Calculated properties

r2SCAN+rVV10 run on antipolar orthorhombic (Pbca) Hf0.5Zr0.5O2 with Sc on 9.38% of the cation sites and P on 9.38% of the cation sites, stress-free, one quasi-random Hf13Zr13Sc3P3O64 cell finished: effective coordination number around P = 4.2, average length of bonds to P = 1.592 Å, effective coordination number around O = 2.9, average length of bonds to O = 2.019 Å
r2SCAN+rVV10 run on Al0.75Sc0.25N in the zinc blende structure with P on 2.08% of anion sites, σ = 0, single SQS configuration, Al36Sc12PN47 finished: effective coordination number around P = 4.0, average length of bonds to P = 2.260 Å